DFT results

[PBEsol] rhombohedral TiW2Si2C5 (R3m, rhombohedral), +1% uniaxial deformation along [0001] (remark: without LO-TO splitting): highest-frequency Γ mode without LO–TO splitting = 769 1/cm